formula, functional, remark, gate insulator density ρ_ins [g/cm3], high-frequency dielectric constant of the insulator
amorphous B0.6Zn0.4O1.3 on 4H-SiC, r2SCAN, a learned potential made the glass, 3.175, 2.604
amorphous Y0.8Be0.2O1.4/Si, r2SCAN, a learned potential made the glass; this method failed its lab check, 4.808, 3.710